| compound | symmetry | theory | result |
|---|---|---|---|
| Y6RuSe5 | C2/m | r²SCAN | 1/α at 30.4 nm (TDDFT) 19.8 nm; 1/α at 58.4 nm (TDDFT) 27.5 nm; 30.4 nm reflectivity calculated with time-dependent DFT 1.19 %; 58.4 nm reflectivity calculated with time-dependent DFT 2.42 % |
| CaRu₂SiC | Cmcm, orthorhombic | r²SCAN | 1/α at 30.4 nm (TDDFT) 18.6 nm; 1/α at 58.4 nm (TDDFT) 12.2 nm; 30.4 nm reflectivity calculated with time-dependent DFT 1.47 %; 58.4 nm reflectivity calculated with time-dependent DFT 6.9 %; α⁻¹(30.4 nm)/α⁻¹(58.4 nm) 1.52 |
| PbCu₂SiS₄ | P3₂21, trigonal | r²SCAN | 1/α at 30.4 nm (TDDFT) 36.7 nm; 1/α at 58.4 nm (TDDFT) 13.6 nm; 30.4 nm reflectivity calculated with time-dependent DFT 0.25 %; 58.4 nm reflectivity calculated with time-dependent DFT 8.3 % |
| V2Si2O7 | P-1 | r²SCAN | 1/α at 30.4 nm (TDDFT) 17.1 nm; 1/α at 58.4 nm (TDDFT) 6.9 nm; 30.4 nm reflectivity calculated with time-dependent DFT 0.74 %; 58.4 nm reflectivity calculated with time-dependent DFT 11.6 % |